We ran rev-vdW-DF2 on SiMe2Cl2 adsorbed on bare Rh(111) (coverage 1.01 per nm², intact) (remark: at best metastable, as a reacted form is lower in r2SCAN+rVV10) and found that its shortest bond from adsorbate Cl to surface Rh is 2.64 Å.